Computed values

Crystal & Symmetry & Case & Method & Remark & Electron affinity (EA) [eV] & lab value \\
\hline
LiLa$_2$RuO$_6$(010) & P2$_1$/c & d$_{slab}$ = 8.7 Å & PBE & not the ground state & 4.43 & - \\
1T-SnSe2 & P-3m1 & sheet, 3 layers & r²SCAN+rVV10 & - & 5.33 & SnSe2 (P-3m1): electron affinity = 5.18 eV (n-type) \\
BAs & - & (110) film, about 14 Å thick, with P for the outermost As & PBEsol & - & 5.01 & - \\
cubic strontium chloride(111) & - & d$_{slab}$ = 16.0 Å & r²SCAN+rVV10+SOC & - & 1.70 & - \\